formula, space group, functional, net magnetization [Bohr magnetons per atom]
CsBr7, No. 166, HSEsol, 0.00
CsCd2TlP2, No. 129, r2SCAN+rVV10, 0.00
SnI2, Pnma, r2SCAN+rVV10, 0.00
SrPt, No. 227, DFT (r2SCAN), 0.00
CrV2SbO8, C2/m, r2SCAN+U, 0.42
LiRuMoO6, R3, DFT (r2SCAN), 0.00
Hf2WC3, P-3m1, DFT (r2SCAN), 0.00
MoOsB4, No. 187, DFT (PBE), 0.00
Ca2CrOsO6, No. 14, r2SCAN+rVV10, 0.00
MoPtAl6, No. 31, DFT (r2SCAN), 0.00
Lu2Mn3O6, No. 2, r2SCAN+U, 0.00
NiCuAl3, P3m1, DFT (PBEsol), 0.00
HfMnIr2, No. 123, DFT (r2SCAN), 0.00
CsAuCl2, No. 66, r2SCAN+rVV10, 0.00
CsSn2Cl5, I4/mcm, HSEsol, 0.00
LiFe2P2, I4/mmm, DFT (r2SCAN), 0.34
TiMnRuSb, F-43m, DFT (r2SCAN), 0.00
Ge (germanium), No. 139, DFT (r2SCAN), 0.00
Hf2NbRe3, No. 40, DFT (r2SCAN), 0.00
Zr (zirconium), No. 223, DFT (PBE), 0.00
SrCO3, P21/m, hybrid DFT (HSE06), 0.00
Ca2FeO3Br, No. 129, DFT (r2SCAN), 0.00
La2Ni3Rh, No. 166, DFT (PBE), 0.00
thortveitite-type In2Ge2O7, C2/m, DFT (r2SCAN), 0.00